Within r2SCAN+DMFT at 600 K with a fixed double counting, tau-manganese aluminum (double counting: fixed, kelvin: 600, wavelength: 633) is found to have a paramagnet's gap in DMFT's optics of 0.0 eV and a reflectance at 633 nm by DMFT of 52 %.

Within PBEsol+DMFT at 600 K with a U on the anions, Al2VO5 (space group Cmcm) (double counting: following, kelvin: 600, wavelength: 633) is found to have a paramagnet's gap in DMFT's optics of 0.5 eV, a reflectance at 633 nm by DMFT of 9 %, an absorption coefficient at 633 nm by DMFT of 0.7 per μm, a photon energy at which an insulator's absorption reaches 5 per μm by DMFT of 3.8 eV and a solar absorptance of an insulator's 200 nm film by DMFT of 14 %.